DFT results

a-InGaZnO4 model prepared by cooling at 270 K/ps, O atom (bonded to 3 Ga and 1 Zn; 3.04 Å from the defect) at an O vacancy holding one H (charge -1; as H on metal; the missing O was bonded to 1 In and 3 Zn; nearest metals In at 1.6 Å, In at 1.8 Å, Zn at 2.0 Å, Zn at 3.6 Å and In at 3.9 Å)
functional: r²SCAN
remark: not checked against measurements; a learned potential made the glass; metals trap two of the electrons, and in HSE06 such forms are almost never as stable as charge +1; includes a lasting rearrangement of the glass; without the cell's charged background, about 0.2 eV higher per unit of positive charge; with the core hole its sign may differ
O 1s binding energy shift in the initial-state approximation, relative to the O mean in the pristine film: 0.83 eV
change in the atom's initial-state O 1s binding energy on introducing the defect: -0.07 eV